Calculated properties

According to r2SCAN+U, monoclinic Li₂Co(SO₄)₂ has a mean phonon frequency (Li) of 391 cm-1, a mean phonon frequency (Co) of 190 cm-1, a mean phonon frequency (S) of 694 cm-1 and a mean phonon frequency (O) of 519 cm-1. According to DFT-r2SCAN, Ba₂Cu₇(AsO₄)₆ (space group P1̄, no. 2) has a mean phonon frequency (Ba) of 103 cm-1, a mean phonon frequency (Cu) of 190 cm-1, a mean phonon frequency (As) of 322 cm-1 and a mean phonon frequency (O) of 458 cm-1. At the DFT-r2SCAN level, sodium orthoniobate (space group C2/m, no. 12) shows a mean phonon frequency (Na) of 215 cm-1, a mean phonon frequency (Nb) of 251 cm-1 and a mean phonon frequency (O) of 422 cm-1. According to r2SCAN+U, Mg₃FeO₄ (space group P2₁/m, no. 11) has a mean phonon frequency (Mg) of 345 cm-1, a mean phonon frequency (Fe) of 208 cm-1 and a mean phonon frequency (O) of 428 cm-1. At the DFT-r2SCAN level, K₅La₄Si₄O₁₆F (space group I4̄, no. 82) shows a mean phonon frequency (K) of 152 cm-1, a mean phonon frequency (La) of 135 cm-1, a mean phonon frequency (Si) of 588 cm-1, a mean phonon frequency (O) of 440 cm-1 and a mean phonon frequency (F) of 207 cm-1. According to DFT-r2SCAN, La₄CuO₇ (space group C2/m, no. 12) has a mean phonon frequency (La) of 139 cm-1, a mean phonon frequency (Cu) of 214 cm-1 and a mean phonon frequency (O) of 348 cm-1. At the DFT-r2SCAN level, Ca2GeO4 (space group Fddd) shows a mean phonon frequency (Ca) of 224 cm-1, a mean phonon frequency (Ge) of 297 cm-1 and a mean phonon frequency (O) of 430 cm-1. At the r2SCAN+rVV10 level, Ba₄TeSe₃ (space group Pmmm, no. 47) shows a mean phonon frequency (Ba) of 85 cm-1, a mean phonon frequency (Te) of 92 cm-1 and a mean phonon frequency (Se) of 104 cm-1.